Computed values

Crystal	Space group	Case	Functional	Mean distance from Be to 3 As neighbours (for the defect's Be, 64-site cell, one k-point) [Å]
zincblende AlAs	F-43m, #216	beryllium–tellurium defect pair (Be_Al–Te_As), charge state 0, C_3v symmetry	PBEsol at r2SCAN's lattice	2.260